Calculated properties

crystal  symmetry  functional  remark  result  experimental value
CsFeF4  P4/mmm  DFT-r2SCAN  -  density 4.35 g/cm³; energy above competing phases -11 meV/atom; cohesive energy 4.31 eV/atom  -
Ac2BiSb  R-3m  r2SCAN+rVV10  -  density 8.22 g/cm³; energy above competing phases 1 meV/atom; cohesive energy 4.65 eV/atom; states at Fermi level 0.03 per eV per atom  -
BHf₃Ni₂Rh₃  P6̄2m  DFT-r2SCAN  -  formation energy -0.82 eV/atom  -
Ba2Ni2Cl  P-6m2  DFT-r2SCAN  the magnetic order is undecided  magnetic moment 0.10 μB/atom  -
CdP2  Pna21  DFT-r2SCAN  -  density 4.13 g/cm³; energy above competing phases -45 meV/atom; cohesive energy 2.82 eV/atom  density 4.19 g/cm³ (α, single crystal, directly measured density)
Cl₂F₂MgRb₂  I4/mmm  r2SCAN+rVV10  -  density 3.46 g/cm³; energy above competing phases 113 meV/atom; cohesive energy 3.98 eV/atom  -
Co₄Fe₅Ge₃O₁₆  Cm  r2SCAN+U  -  density 5.47 g/cm³; energy above competing phases 22 meV/atom  -
LiSnN  P63mc  vdW-DF-cx  -  volume 15.4 Å³/atom  -
CuS₂Sc  R3m  DFT-r2SCAN  -  density 3.87 g/cm³; cohesive energy 4.92 eV/atom  -
FePd  I41/amd  DFT-r2SCAN  -  volume 13.8 Å³/atom  -
Li₃S₄V  I4̄2m  DFT-PBE  -  formation energy -1.09 eV/atom  -
NiPtZr₂  Amm2  DFT-r2SCAN  -  formation energy -0.82 eV/atom  -
RaBaW2O8  I-4  DFT-HSE06  -  volume 17.5 Å³/atom  -
ScSI  Pmmn  DFT-PBE  -  formation energy -1.66 eV/atom  -
AgCoF3  R-3c  r2SCAN+U  -  largest atomic moment 2.64 μB; magnetisation 0.00 T; lead of parallel spins over the best other order -34 meV per magnetic atom  -
CuCd2O2Cl2  I4/mmm  r2SCAN linear response, Monte Carlo  -  Néel temperature by linear response 244 K  -
Cl₆K₂Sb  P1̄  DFT-HSE06  -  calculated band gap 0.73 eV  -
CsCl-type TbZn  -  DFT-PBE  -  bulk modulus 57 GPa  -
BaCl₈Fe₂  I4̄  r2SCAN+rVV10  -  density 2.79 g/cm³; energy above competing phases 17 meV/atom; cohesive energy 3.70 eV/atom  -
Al₂Mn₂P₄Zn  P3m1  r2SCAN+rVV10  -  largest atomic moment 3.72 μB; magnetisation 0.00 T; lead of parallel spins over the best other order -348.1 meV per magnetic atom  -
LuTeCl  P3m1  r2SCAN+rVV10  -  volume 30.5 Å³/atom  -
AsPtU  P6₃/mmc  DFT-r2SCAN  -  formation energy -1.00 eV/atom  -
Cs2TlScBr6  Fm-3m  r2SCAN+rVV10  -  calculated band gap 3.16 eV  -
Br₂CrI₄Th  Immm  r2SCAN+U  -  volume 53.9 Å³/atom  -